Q: What does GLLB-SC give for SnBr₄ (P2₁/c, #14) (P = 2 GPa)?
A: The hole mass (harmonic mean over directions) is 0.961 m_e.